Simulation summary

WC gives the (010) surface of Li2CuO2 [Immm] (7.4 Å film) a work function of 3.45 eV.

DFT (PBE) gives the (001) surface of Ca2InN [Cmcm] (12.5 Å film) a work function of 3.20 eV.

DFT-LDA gives Ti on the Sb site (site 2 of 3) in a sheet of BiSb3Se2Te4 (1 out of 6) (remark: doubtful) a work function of 4.38 eV.

DFT-LDA gives Li on the Cu site in a sheet of CuC2N2S2 (1 out of 5) a work function of 5.98 eV.

DFT (PBE) predicts that the (11-20) face of titanium tantalum carbide TiTaC2 [R-3m] (slab thickness = 7.7 Å) has a work function of 3.61 eV.

DFT (PBE) predicts that the (0 0 1) face of WMo2 intermetallic [Fmmm] (slab thickness = 20.0 Å) has a work function of 4.55 eV.

Measurements on NbC (Fm-3m) find a work function of 4.02 eV (298 K). DFT (PBEsol) gives a (0 0 1)-oriented cubic columbium carbide surface (slab thickness = 4.4 Å) (remark: doubtful) a work function of 3.43 eV.

PBE+D3(BJ) gives a sheet of titanium disulphide [P-3m1] (3L) a work function of 5.83 eV.

DFT (PBEsol) gives a (1 1 1)-oriented L12 Au3Cu surface (slab thickness = 6.9 Å) (remark: doubtful: the k-mesh, or the interpolation on it, may be too coarse) a work function of 5.25 eV.

DFT (PBEsol) gives the (001) surface of BaPtSi [P213] (6.6 Å film) a work function of 3.19 eV.

DFT-LDA predicts that the (110) surface of MnAu4 [I4/m] (13.7 Å film) has a work function of 5.07 eV.

Experiment gives Ru (P63/mmc) a work function of 4.8 eV (polycrystal, preferred literature value). optB86b-vdW predicts that the (110) surface of Ru [Fm-3m] (9.3 Å film) has a work function of 4.58 eV.

HSE06 hybrid DFT predicts that a (1 1 0)-oriented half-Heusler ScAuSn surface [F-43m] (slab thickness = 6.9 Å) has a work function of 4.39 eV.

DFT (PBE) gives a (11-20)-oriented niobium monophosphide surface [P-6m2] (slab thickness = 8.3 Å) a work function of 4.04 eV.

DFT (PBE) gives a (1 1 0)-oriented WGeSi surface [I4mm] (slab thickness = 9.3 Å) a work function of 4.40 eV.

DFT (PBEsol) predicts that a (0 0 1)-oriented CoPdGeSi surface [P21] (slab thickness = 4.7 Å) has a work function of 4.72 eV.

DFT (PBEsol) gives a (11-20)-oriented PbSiC2 surface [R3m] (slab thickness = 10.2 Å) a work function of 4.58 eV.

As measured, Ti (P63/mmc) has a work function of 4.33 eV (approximate). r2SCAN meta-GGA predicts that a (0 0 1)-oriented fcc titanium surface (slab thickness = 18.3 Å) has a work function of 4.01 eV.

revPBE predicts that a sheet of TaTe2 has a work function of 4.79 eV.

DFT (PBE) predicts that the (1 0 0) face of PdAg2 intermetallic [C2/m] (slab thickness = 9.2 Å) has a work function of 4.59 eV.

DFT (PBEsol) gives a (0001) film of Ag (about 7 Å thick, with Au for the outermost Ag) a work function of 5.01 eV.

rev-vdW-DF2 predicts that a sheet of palladium diarsenide [I4/mmm] (5L) has a work function of 4.71 eV.

rSCAN predicts that the (100) surface of CoCuSi2 [Pmn21] (10.2 Å film) has a work function of 4.71 eV.

DFT (PBEsol) gives a (10-11)-oriented germanium triphosphide surface [R-3m] (slab thickness = 15.4 Å) a work function of 4.47 eV.